Calculated properties

GGA-PBEsol run on orthorhombic Hf1 Ir1 (Cmmm) finished: density of electronic states g(E) within roughly 0.4 eV on either side of the Fermi level = 0.618 states/eV per atom, largest normal-mode wavenumber at the simulation cell's Brillouin-zone center = 184.3 1/cm
GGA-PBEsol run on Pd3Au2Sn (P2/m) finished: density of electronic states g(E) within roughly 0.4 eV on either side of the Fermi level = 0.324 states/eV per atom, largest normal-mode wavenumber at the simulation cell's Brillouin-zone center = 192.6 1/cm
GGA-PBEsol run on tetragonal Cr3 N4 Ru1 Ta4 (I4mm) (remark: doubtful) finished: density of electronic states g(E) within roughly 0.4 eV on either side of the Fermi level = 0.468 states/eV per atom
HSE run on ZrTi2CuCd2 (I4/mmm) finished: density of electronic states g(E) within roughly 0.4 eV on either side of the Fermi level = 0.516 states/eV per atom, spin polarisation in the vicinity of the Fermi level = 12.54 %, largest on-site spin moment = 1.431 Bohr magnetons
HISS run on monoclinic Au5 Rh3 Ti4 (C2/m) finished: density of electronic states g(E) within roughly 0.4 eV on either side of the Fermi level = 0.579 states/eV per atom, TiRh2–TiAu2 mixing energy (Cmmm endmembers as reference) = 105.3 meV per atom
r²SCAN run on ZrTiNbN3 (I4mm) finished: density of electronic states g(E) within roughly 0.4 eV on either side of the Fermi level = 0.423 states/eV per atom
mBEEF run on Ta3C2 (P4/mbm) finished: density of electronic states g(E) within roughly 0.4 eV on either side of the Fermi level = 0.385 states/eV per atom
r²SCAN run on rhombohedral In7 N3 Sb4 (R3), at p = 4 GPa finished: density of electronic states g(E) within roughly 0.4 eV on either side of the Fermi level = 0.191 states/eV per atom